Computed values

When a pair made of vanadium substituting for Si and a vacant C site in 4H-silicon carbide (4H polytype, charge +1, spin 1, on the hexagonal site of C and the hexagonal site of Si, about C3v symmetry, nucleus: C with 4 Si at 1.88 to 1.89 Å, 3.83 Å from the atom with the most spin, mean of 3 alike) is calculated with PBEsol on HSE06 geometries, the carbon-13 contact hyperfine coupling is 1.05 MHz, the b(¹³C) (where A∥ = a + 2b) is 0.33 MHz and the spin density integrated over the atom's Voronoi cell is 0.001 electrons.